Q: What does optB88-vdW//rev-vdW-DF2 give for BHI2 on Mo(321) (remark: the same calculation in rev-vdW-DF2 missed its lab check on binding energies; some starts fell apart, so it may be short-lived)?
A: The free energy of adsorption with harmonic vibrational contributions at 200 °C and 10 Pa is -0.13 eV, the free energy of adsorption with harmonic vibrational contributions at 300 °C and 10 Pa is 0.13 eV and the free energy of adsorption with harmonic vibrational contributions at 400 °C and 10 Pa is 0.38 eV.